{"compound": "GaIn6P2As5", "space_group": "R3m", "method": "DFT-PBEsol", "remark": "without LO-TO splitting", "highest optical phonon frequency at Γ [cm^-1]": 340}
{"compound": "β-copper(I) tetraiodomercurate(II)", "system": "-3% uniaxial strain parallel to [001]", "method": "DFT-HSE06", "frequency of the lowest Γ-point optical mode (negative values denote imaginary frequencies) [cm^-1]": 39.19}
{"compound": "SnPbCl4", "space_group": "P-1", "method": "B1WC", "remark": "doubtful: it includes the strain energy of another functional's geometry", "ΔE_mix vs. P21/m PbCl2 and P21/m SnCl2 [meV atom⁻¹]": 3.333}
{"compound": "BaSrTi2N4", "space_group": "I-4", "method": "DFT-r2SCAN", "highest Γ-point phonon frequency of the simulation cell [cm^-1]": 841.3, "ΔE_mix vs. I-42d BaTiN2 and I-42d SrTiN2 [meV atom⁻¹]": 14.38}
{"compound": "SrAg2Se2", "space_group": "P-3m1", "method": "BLYP", "heat of formation [eV/atom]": -1.0}
{"compound": "2H-CuGaO2", "space_group": "P63/mmc", "method": "DFT-r2SCAN", "heat of formation [eV/atom]": -1.5}
{"compound": "Ga8Sb3As5", "space_group": "I-4m2", "method": "DFT-HSE06", "calculated E_gap [eV]": 0.6}
{"compound": "WVSi4", "space_group": "P4/nmm", "method": "DFT-PBEsol", "heat of formation [eV/atom]": -0.5}